Computed values

MgNiSi3 (space group Cmmm); r2SCAN meta-GGA; Drude plasma energy ħΩ_p 4.80 eV; Fermi velocity v$_{F}$ (rms) 7.76 ×10⁵ m/s; ρ·λ 17.6 ×10⁻¹⁶ Ω m²; lowest plasma frequency ω$_{p}$ 2.22 eV; largest principal plasma frequency 5.85 eV; ρ × λ (best axis) 12.2 ×10⁻¹⁶ Ω m²
Sn$_{2}$Rh$_{3}$Y (space group P6/mmm); r2SCAN meta-GGA; Drude plasma energy ħΩ_p 4.57 eV; Fermi velocity v$_{F}$ (rms) 6.89 ×10⁵ m/s; ρ·λ 18.5 ×10⁻¹⁶ Ω m²; lowest plasma frequency ω$_{p}$ 2.24 eV; largest principal plasma frequency 7.25 eV; ρ × λ (best axis) 7.77 ×10⁻¹⁶ Ω m²